crystal & symmetry & case & functional & remark & m$_e$* [mₑ] & experiment \\
\hline
ZnBi$_2$Te$_4$ & - & sheet, +2.4% biaxial strain in its plane & GLLB-SC & doubtful & 0.27 & - \\
TiO2 & Fd-3m & -2.25% biaxial strain in the (110) plane & GLLB-SC & - & 1.14 & unstrained TiO2 (anatase, I41/amd): electron mass = 1 m_e (single crystal) \\